Calculated properties

compound & system & functional & remark & result \\
\hline
V on Mo's site in amorphous MoN & mean over sites & DFT-r2SCAN & not checked against measurements; a learned potential made the glass; only 2 sites gave a value; sites were chosen for an easy hop of the host's atom & dopant–vacancy pair binding energy, adjacent Mo vacancy, positive if attractive -0.05 eV; ΔQ relative to Mo self-diffusion (ΔEm − Eb, vacancy mechanism, Eb > 0 for attraction) -0.28 eV \\
Ga on Mo's site in amorphous Mo2C & mean over sites & DFT-r2SCAN & not checked against measurements; a learned potential made the glass; sites were chosen for an easy hop of the host's atom & dopant–vacancy pair binding energy, adjacent Mo vacancy, positive if attractive 0.24 eV \\
Ta substituting for Mo in amorphous Mo2C & mean over sites & RPBE on r²SCAN geometries & not checked against measurements; a learned potential made the glass; sites were chosen for an easy hop of the host's atom & dopant–vacancy pair binding energy, adjacent Mo vacancy, positive if attractive 0.07 eV; vacancy-mediated migration barrier into an adjacent Mo vacancy 0.86 eV; ΔQ relative to Mo self-diffusion (ΔEm − Eb, vacancy mechanism, Eb > 0 for attraction) -0.19 eV \\